- monoclinic PtS3Si (No. 12): DFT (LDA) (remark: doubtful: it includes the strain energy of another functional's geometry) formation energy per atom -0.63 eV per atom
- YRu2P2 (I4/mmm): TM formation energy per atom -1.09 eV per atom
- tetragonal Al2As7B3Ga2 (No. 119): PET-OMAD-S (machine-learned potential) formation energy per atom -0.05 eV per atom
- tetragonal Cl4I2Rb2S (No. 139): r²SCAN+D4 formation energy per atom -1.15 eV per atom